{"formula": "LaLuO3", "sg": "Pnma", "xc": "DFT-r2SCAN", "computed direct gap E_g^dir [eV]": 4.65, "experiment": "optical gap 5.6 eV (perovskite)"}
{"formula": "anorpiment (As2S3)", "sg": "P-1", "xc": "r2SCAN+D4", "density [g/cm^3]": 3.27, "formation energy with respect to competing phases [meV per atom]": -23, "experiment": "As2S3 (orpiment, P21/c): density 3.49 g/cm³ (specific gravity)"}
{"formula": "Cs2Au4SbP", "sg": "I-4m2", "xc": "DFT-HSE06", "formation enthalpy [eV/atom]": -0.4}
{"formula": "Ca2FeSeCl4", "sg": "P-1", "case": "double counting: following, kelvin: 600", "xc": "PBEsol+DMFT at 600 K, paramagnetic", "DMFT band gap in the paramagnetic phase [eV]": 1.2, "maximum single-axis long-lived local moment of the paramagnetic phase from DMFT [μB]": 3.8, "maximum instantaneous local moment along a single axis (DMFT) [μB]": 3.80}
{"formula": "NaMnS2", "sg": "C2/m", "case": "kelvin: 600", "xc": "PBEsol+DMFT at 600 K", "share of the density of states projected onto magnetic ions at the poorer edge of that gap [%]": 38}
{"formula": "Cr7V5O24", "sg": "P1", "xc": "r2SCAN+U", "net spin moment [μB per atom]": 0.5}
{"formula": "Th2CBiN", "sg": "Cmme", "xc": "DFT-r2SCAN", "formation enthalpy [eV/atom]": -0.9}
{"formula": "CaGa2N2", "sg": "P63/mmc", "xc": "DFT-r2SCAN", "mean atomic volume [A^3/atom]": 13}
{"formula": "Cu2PtCl4F2", "sg": "C2/m", "xc": "r2SCAN+rVV10", "net spin moment [μB per atom]": 0.0}
{"formula": "Cs2InBSe5", "sg": "Cc", "xc": "DFT-r2SCAN", "computed E_g [eV]": 2.4}
{"formula": "YPd2Ge", "sg": "Pnma", "xc": "DFT-r2SCAN", "net spin moment [μB per atom]": 0.0}
{"formula": "K2PdSe2", "sg": "Immm", "xc": "DFT-r2SCAN", "net spin moment [μB per atom]": 0.0}
{"formula": "Co2Al3", "sg": "P-3m1", "xc": "DFT-r2SCAN", "elastic shear modulus [GPa]": 89, "Young's modulus (Y) [GPa]": 217}
{"formula": "NiMnS2", "sg": "R-3m", "xc": "DFT-HSE06", "computed E_g [eV]": 1.4}
{"formula": "La2O2Br", "sg": "R-3m", "xc": "r2SCAN+rVV10", "mean atomic volume [A^3/atom]": 24}
{"formula": "Mn2OSe", "sg": "I-42d", "xc": "DFT-r2SCAN", "density [g/cm^3]": 4.86, "E_coh [eV/atom]": 4.36}
{"formula": "KPdBr3", "sg": "Pnma", "xc": "DFT-r2SCAN", "computed E_g [eV]": 0.0}
{"formula": "RbSrBi", "sg": "P-62m", "xc": "r2SCAN+rVV10", "mean atomic volume [A^3/atom]": 43}
{"formula": "ThOF2", "sg": "P63/m", "xc": "DFT-r2SCAN", "net spin moment [μB per atom]": 0.0}
{"formula": "BaSr2Mn6N6", "sg": "R-3", "xc": "r2SCAN+rVV10", "formation enthalpy [eV/atom]": -0.7}
{"formula": "TlSe-type InGaSe2", "sg": "I4/mcm", "xc": "DFT-PBE", "net spin moment [μB per atom]": 0.0}
{"formula": "PbMgO3", "sg": "R3c", "xc": "DFT-r2SCAN", "elastic shear modulus [GPa]": 73, "Young's modulus (Y) [GPa]": 186}
{"formula": "K2S2O7", "sg": "Cm", "xc": "DFT-r2SCAN", "net spin moment [μB per atom]": 0.0}
{"formula": "KAuTe", "sg": "Pmma", "xc": "r2SCAN+rVV10", "density [g/cm^3]": 6.13, "E_coh [eV/atom]": 3.13}